First-principles data

DFT-r2SCAN run on ordered HgSe₀.₈Te₀.₂ (I4̄m2, tetragonal) finished: volume per atom = 30.8 Å³ per atom
DFT-r2SCAN run on gold(I) bromide, nanosheet, both in-plane lattice constants changed by +2% finished: lowest zone-center optical phonon frequency (negative if imaginary) = 33.31 cm⁻¹
DFT-PBE run on MgIrSb₂ (R3m, rhombohedral) finished: calculated Eg = 0.00 eV
DFT-PBEsol run on ScBi₂FeO₆ (R3, rhombohedral), -2.4% isotropic strain within the (0001) plane finished: unit cell dimension a = 5.508 Å, c = 14.40 Å, crystal density = 8.091 g cm⁻³, average nearest-neighbor distance = 2.047 Å, minimum distance from Sc to its nearest neighbors = 2.017 Å, longest Sc–neighbour distance in the first coordination sphere = 2.164 Å
DFT-PBEsol run on GeSi5N8 (I-4), -2% biaxial strain in the (110) plane finished: calculated Eg = 3.57 eV
SevenNet-l3i5 (machine-learned potential) run on ordered Mn₃Sn₀.₅Ge₀.₅ (P4/mmm, tetragonal) (remark: not the ground state) finished: lowest zone-center optical phonon frequency (negative if imaginary) = 110.9 cm⁻¹
PET-MAD-S 1.6 (machine-learned potential) run on ordered Hf₀.₅Ti₀.₅N (C2, monoclinic), +2.4% biaxial strain parallel to (001), zero out-of-plane strain finished: elastic strain energy = 19.36 meV/atom, direction-averaged in-plane stress σip (positive for tension) = 11.57 GPa
vdW-DF run on WHfV₂O₈ (Cmmm, orthorhombic), nonmagnetic calculation finished: electronic DOS in a window of about ±0.4 eV centered on the Fermi energy = 0.720 states/eV per atom
DFT-r2SCAN run on Ba₂SrTi₃O₉ (Cmmm, orthorhombic), under uniaxial strain of -1.6% in the [100] direction (remark: doubtful) finished: hole conductivity effective mass (directional harmonic mean) = 1.175 m₀
GW (G₀W₀@PBE) run on cubic SrTiO3 (Pm-3m) finished: calculated minimum direct band gap = 3.582 eV [measured: smallest direct gap = 3.74 eV (photoelectrolysis quantum efficiency)]
DFT-r2SCAN run on Ni4N (Pm-3m) finished: electronic DOS in a window of about ±0.2 eV centered on the Fermi energy = 1.382 states/eV per atom, DOS spin polarization near EF = -69.50 %, maximum local spin moment = 0.812 μB
PET-OMAD-S (machine-learned potential) run on Au₄In₇Sb (Amm2, orthorhombic), under uniaxial strain of -1.5% in the [010] direction finished: volume per atom = 23.5 Å³ per atom